| compound | space group | system | functional | mean Fermi velocity [×10⁵ m/s] |
|---|---|---|---|---|
| Os2B3 | P63/mmc | r2SCAN structure | GGA-PBEsol | 7.16 |